DFT results

compound	space group	system	method	surface energy [J/m2]
AgGaTe2	I-42d	(211) surface	r2SCAN+rVV10	0.5
DyV₂Ga₄(301) surface	I4/mmm	-	r²SCAN	1.6
Sc₃Ga₅O₁₂(110) surface	Ia3̄d	-	r²SCAN	1.9
FeCo2B	Pnma	(010) surface	r²SCAN	2.8
Hf15SiO32	P1	(011) surface	r²SCAN	1.3
Sc₂Pd(110) surface	Fd3̄m	-	r²SCAN	1.5
lithium zinc orthogermanate (Li₂ZnGeO₄)	Pc	(010) surface plane	r²SCAN	0.9
hexagonal manganese monoarsenide(101̄1) surface	-	-	r²SCAN	0.9
Ba₂Ag₂HfSe₅(100) surface	C2/m	-	r2SCAN+rVV10	0.6
CuMnTeO₆(101̄) surface	Pc	-	r²SCAN	1.2
AgZn₂GaSe₄(001) surface	I4̄2m	-	r²SCAN	0.5
Li3RhAl4	I4/mmm	(001) surface	r²SCAN	1.1